First-principles data

1. Mg2ZnO3 in P-3m1, (10-10) surface, 5.2 Å film: rigid-ion Morse (force field) surface formation energy 2.6 J m-2
2. alpha-quartz SiO2 in P3221, (0001) surface, 5.5 Å film: PBEsol+D3(BJ) (remark: doubtful: it includes the strain energy of another functional's geometry) surface formation energy 2.4 J m-2; vs experimental value: SiO2 (quartz, P3121): mean surface energy = 0.78 J/m² (powder)
3. olivine-type magnesium thioaluminate, neutral antisite Al on the Mg sublattice, 28-atom cell, from the pure elements: DFT (PBEsol) defect formation energy 2.3 eV
4. MnCo4Ni3 in P-4m2: r2SCAN meta-GGA near-Fermi-level density of states (DOS, window half-width ≈ 0.4 eV) 0.815 states/eV per atom, spin polarization P close to the Fermi level -60.12 %, maximum atom-resolved spin moment 3.295 μ_B
5. ZrNiAl-type YPdAl: r²SCAN+rVV10 atomic volume 20 A^3/atom
6. As2Sb2SeTe2S3, two-dimensional (2D) nanosheet: DFT (PBEsol) formation enthalpy -0.1 eV atom⁻¹
7. SnScSbTe4, two-dimensional (2D) nanosheet: PET-OMat-S (machine-learned potential) formation enthalpy -0.6 eV atom⁻¹
8. BaHgO2 in R-3m, (11-20) surface, 4.2 Å film: PBE0@PBE electron affinity 1.5 eV
9. ScInAl2O6 in #8: MACE-MPA-0+D3(BJ) (machine-learned potential) v_t (polycrystal) 4.066 km s⁻¹, elastic-constant Debye temperature T_D 596.4 K
10. SiSSe in #156: r²SCAN+rVV10 atomic volume 20 A^3/atom
11. Hf2CN in #166, Mo atom occupying a Hf lattice site (next to 3 C and 3 N), under -0.5% of biaxial strain in the (0001) plane ({111} on the underlying cubic axes), 1 in 16: DFT (PBE) (remark: doubtful: it includes the strain energy of another functional's geometry) substitution energy E_sub 2.6 eV
12. TaSnSe4 in #10, two-dimensional (2D) nanosheet, 1 layer: DFT-LDA work function 5.6 eV
13. Ta2WMo2 in #69, (010) facet, 9.1 Å film: r2SCAN meta-GGA (remark: doubtful: it includes the strain energy of another functional's geometry) surface formation energy 2.8 J m-2
14. WMoSe3Te in #12: r²SCAN+D3(BJ) lattice parameter a 27.31 Å, b lattice parameter 3.356 Å, c-axis length 5.809 Å, crystal density 8.197 g/cm3, average nearest-neighbor distance ⟨d_NN⟩ 2.559 Å, lattice parameter β (conventional cell) 101.3 degrees
15. Co2Zn11 in #217, neutral antisite Co on the Zn sublattice (site 1 of 3), 26-atom cell, Zn-rich: MACE-MPA-0 (machine-learned potential) defect formation energy 0.7 eV
16. TaNbN in #129, (100) facet, 4.7 Å film: DFT (PBEsol) near-Fermi-level density of states (DOS, window half-width ≈ 0.2 eV) 0.796 states/eV per atom
17. β-lead difluoride, Ag atom occupying a Pb lattice site, 1 in 8: DFT (PBE) total spin moment m_s of the cell 1 μ_B, maximum atom-resolved spin moment 0.226 μ_B
18. ordered Hf0.5Ti0.5N in #129, (100) facet, 4.7 Å film: DFT (PBE) surface formation energy 2.7 J m-2
19. zinc-blende Sn0.5Ge0.5, (110) facet, 6.5 Å film, hydrogen-capped: DFT (PBEsol) surface energy referenced to the bulk and molecular H2 0.429 J m-2
20. ordered FeTe0.75S1.25 in #146: DFT (PBE) atomic volume 16 A^3/atom
21. Ga4P2AsSb in R3m, Te substituting for As, 1 in 4: DFT (PBEsol) lattice parameter a 4.046 Å, average nearest-neighbor distance at the 4-coordinate dopant site 2.683 Å, change in average atomic volume 2.609 %
22. sodium yttrium sulfide (NaYS2) in #166, (11-20) facet, 7.9 Å film: HSE06@PBE ionization potential (IP) 5.7 eV
23. Ca6N2AsP in #31: PET-MAD-S 1.6 (machine-learned potential) formation enthalpy -1.3 eV atom⁻¹
24. BiSbS3 in #8, two-dimensional (2D) nanosheet, 1 layer: HSE06@PBE calculated direct band gap 2.168 eV